DFT results

Q: What does PBE0-D3(BJ)/SMD//B3LYP-D4 give for Hf–O bond cleavage in HfF₃-OHf(OH)₃ (a cluster model of HfO₂) by F⁻ in aqueous solution (pathway with the entering group first bound to the metal, at 1 M etchant with 3 more explicit waters) (remark: this method missed its lab check; the metal has fewer neighbors than in many solids, so may react far more easily than its film; the metal may hold too few waters; ωB97M-V's barriers on metals are below measured ones; forms with a further bridge, which can be much lower, were left out)?
A: The Gibbs energy barrier at 25 °C (largest rise from the reactants or any minimum reached first) is 65.8 kJ/mol and the log10 of the Eyring rate per bond in s⁻¹ (25 °C, 1 mol/L of etchant) is 1.3.

Task: estimate the LC-ωPBE-D3(BJ)/SMD//B3LYP-D4 result for Sn-O scission by H₃PO₄(aq) in Sn(CH₃)₂(OH)-OSn(OH)₂CH₃ (Sn-oxo resist cluster model) (pathway with the entering group first bound to the metal, at 1 M etchant with 3 more explicit waters) (remark: this method missed its lab check; rough, as its top isn't a saddle; the metal has fewer neighbors than in many solids, so may react far more easily than its film; the metal may hold too few waters; ωB97M-V's barriers on metals are below measured ones; forms with a further bridge, which can be much lower, were left out).
Answer: Gibbs energy barrier at 25 °C (largest rise from the reactants or any minimum reached first) 30.7 kJ/mol and log10 of the Eyring rate per bond in s⁻¹ (25 °C, 1 mol/L of etchant) 7.4

Task: estimate the ωB97M-V/SMD//B3LYP-D4 result for the Si-O bond-breaking step in the aqueous etch of Si(CH₃)₂(OH)-OSi(OH)₃ (low-k organosilicate glass cluster model) by two HF (microsolvated by 3 additional H2O, c(preassociated etchant) = 1 mol/L, competing associative path, not the lowest path found) (remark: this method missed its lab check).
Answer: Gibbs energy barrier at 25 °C (largest rise from the reactants or any minimum reached first) 71.9 kJ/mol

Q: What does r2SCAN-D4/SMD//B3LYP-D4 give for HF₂⁻ attack on Si(OH)₃-OH in aqueous solution with Si–O bond cleavage (explicit solvation by 6 further H2O, 1 mol dm⁻³ etchant, by an associative mechanism) (remark: this method missed its lab check)?
A: The Gibbs energy barrier at 25 °C (largest rise from the reactants or any minimum reached first) is 45.3 kJ/mol and the log10 of the Eyring rate per bond in s⁻¹ (25 °C, 1 mol/L of etchant) is 4.9.

Q: What does ωB97M-V/C-PCM//B3LYP-D4 give for the breaking of the Ge-O bond in a cluster model of GeO₂, Ge(OH)₃-OGe(OH)₃, on reaction with HF₂⁻ in the aqueous phase (A-type (associative) path, +1 explicit H2O, 1 M etchant) (remark: this method missed its lab check; with so few waters the barrier may be far off)?
A: The Gibbs energy barrier at 25 °C (largest rise from the reactants or any minimum reached first) is 21.2 kJ/mol and the log10 of the Eyring rate per bond in s⁻¹ (25 °C, 1 mol/L of etchant) is 9.1.

Task: estimate the ωB97M-V/SMD//B3LYP-D4 result for the aqueous cleavage of the Si-Si bond of Si(OH)3-SiH(SiH3)2 (a cluster model of silicon) by F⁻ (3 further explicit waters, etchant at 1 mol/L, associative path) (remark: this method missed its lab check).
Answer: Gibbs energy barrier at 25 °C (largest rise from the reactants or any minimum reached first) 37.4 kJ/mol, log10 of the Eyring rate per bond in s⁻¹ (25 °C, 1 mol/L of etchant) 6.2 and log10 of the second-order Eyring rate constant per bond in L mol⁻¹ s⁻¹ (25 °C, dilute limit) 6.2

Task: estimate the LC-ωPBE-D3(BJ)/SMD//B3LYP-D4 result for the aqueous oxidation of the Si-H bond of Si(OH)3-H by peracetic acid with HF (stepwise oxidation mechanism, with 3 additional explicit waters, etchant as a preformed complex at 1 M) (remark: this method missed its lab check).
Answer: Gibbs energy barrier at 25 °C (largest rise from the reactants or any minimum reached first) 119.0 kJ/mol and log10 of the Eyring rate per bond in s⁻¹ (25 °C, 1 mol/L of preassociated etchant) -8.1

Task: estimate the LC-ωPBE-D3(BJ)/SMD//B3LYP-D4 result for Ge–Si bond cleavage in GeH₂(SiH₃)-SiH₃ (a cluster model of SiGe) by F⁻ in aqueous solution (2 additional explicit water molecules, 1 M etchant, direct pathway without an adduct, not the lowest path found) (remark: this method missed its lab check; ωB97M-V's barriers for Ge and SiGe are far above those from measured etch rates).
Answer: Gibbs energy barrier at 25 °C (largest rise from the reactants or any minimum reached first) 171.1 kJ/mol

Task: estimate the LC-ωPBE-D3(BJ)/SMD//B3LYP-D4 result for the aqueous-phase germanium–silicon bond oxidation of Ge(SiH₃)₃-SiH₃ (a model cluster for SiGe) with H₂O₂ as the oxidant and F⁻ present (alternative pathway (not the lowest found), stepwise oxidation, +3 explicit H2O, 1 M etchant preassociated) (remark: this method missed its lab check; rough, as a constrained structure stands in for a saddle; ωB97M-V's barriers for Ge and SiGe are far above those from measured etch rates).
Answer: Gibbs energy barrier at 25 °C (largest rise from the reactants or any minimum reached first) 129.3 kJ/mol

Task: estimate the LC-ωPBE-D3(BJ)/SMD//B3LYP-D4 result for aqueous H₂O₂ oxidation, with HCl participating, of the Ge–Si bond in a cluster mimicking SiGe (GeH(SiH₃)(OH)-SiH₃) (alternative pathway (not the lowest found), stepwise oxidation, +3 explicit H2O, 1 M etchant preassociated) (remark: this method missed its lab check; ωB97M-V's barriers for Ge and SiGe are far above those from measured etch rates).
Answer: Gibbs energy barrier at 25 °C (largest rise from the reactants or any minimum reached first) 114.8 kJ/mol

Q: What does r2SCAN-D4/SMD//B3LYP-D4 give for Si–Si bond cleavage in the silicon cluster model SiH₃-SiH₃ by HF in water (etchant at 1 mol/L, no additional explicit waters, direct adduct-free path) (remark: this method missed its lab check)?
A: The Gibbs energy barrier at 25 °C (largest rise from the reactants or any minimum reached first) is 171.3 kJ/mol and the log10 of the Eyring rate per bond in s⁻¹ (25 °C, 1 mol/L of etchant) is -17.2.

Q: What does PBE0-D3(BJ)/SMD//B3LYP-D4 give for the reaction of HF with Hf(OH)₃–OHf(OH)₃ (model compound for HfO₂) that cleaves the Hf–O linkage in aqueous solution (no further explicit waters, etchant at 1 mol/L, a path on which the metal first binds the new group) (remark: this method missed its lab check; the metal has fewer neighbors than in many solids, so may react far more easily than its film; the metal may hold too few waters; ωB97M-V's barriers on metals are below measured ones; forms with a further bridge, which can be much lower, were left out)?
A: The Gibbs energy barrier at 25 °C (largest rise from the reactants or any minimum reached first) is 60.9 kJ/mol and the log10 of the Eyring rate per bond in s⁻¹ (25 °C, 1 mol/L of etchant) is 2.1.

Q: What does ωB97M-V/SMD//B3LYP-D4 give for the aqueous-phase silicon–germanium bond oxidation of SiH(GeH₃)(OH)-GeH₃ (a model cluster for SiGe) with H₂O₂ as the oxidant and F⁻ present (stepwise oxidation mechanism, with 3 additional explicit waters, etchant as a preformed complex at 1 M) (remark: this method missed its lab check; ωB97M-V's barriers for Ge and SiGe are far above those from measured etch rates)?
A: The Gibbs energy barrier at 25 °C (largest rise from the reactants or any minimum reached first) is 67.5 kJ/mol and the log10 of the Eyring rate per bond in s⁻¹ (25 °C, 1 mol/L of preassociated etchant) is 1.0.

Task: estimate the PBE0-D3(BJ)/SMD//B3LYP-D4 result for the reaction of H₃PO₄ with TaO(OH)₂–OTaO(OH)₂ (model compound for Ta₂O₅) that cleaves the Ta–O linkage in aqueous solution (pathway with the entering group first bound to the metal, at 1 M etchant with 4 more explicit waters) (remark: this method missed its lab check; the metal has fewer neighbors than in many solids, so may react far more easily than its film; the metal may hold too few waters; ωB97M-V's barriers on metals are below measured ones; forms with a further bridge, which can be much lower, were left out).
Answer: Gibbs energy barrier at 25 °C (largest rise from the reactants or any minimum reached first) 56.1 kJ/mol and log10 of the Eyring rate per bond in s⁻¹ (25 °C, 1 mol/L of etchant) 3.0

Task: estimate the ωB97M-V/SMD//B3LYP-D4 result for aqueous H₂O₂ oxidation, with NH₃ participating, of the Ge–Si bond in a cluster mimicking SiGe (Ge(SiH₃)₃-SiH₃) (alternative pathway (not the lowest found), stepwise oxidation, +3 explicit H2O, 1 M etchant preassociated) (remark: this method missed its lab check; ωB97M-V's barriers for Ge and SiGe are far above those from measured etch rates).
Answer: Gibbs energy barrier at 25 °C (largest rise from the reactants or any minimum reached first) 66.1 kJ/mol

Task: estimate the ωB97M-V/SMD//B3LYP-D4 result for the wet chemical oxidation of the Ge-Si bond in SiGe (cluster model Ge(SiH₃)(OH)F-SiH₃) by aqueous H₂O₂ (stepwise oxidative pathway, 1 M etchant, 3 added explicit waters) (remark: this method missed its lab check; rough, as its top isn't a saddle; ωB97M-V's barriers for Ge and SiGe are far above those from measured etch rates).
Answer: Gibbs energy barrier at 25 °C (largest rise from the reactants or any minimum reached first) 73.9 kJ/mol, log10 of the Eyring rate per bond in s⁻¹ (25 °C, 1 mol/L of etchant) -0.2 and log10 of the second-order Eyring rate constant per bond in L mol⁻¹ s⁻¹ (25 °C, dilute limit) -0.2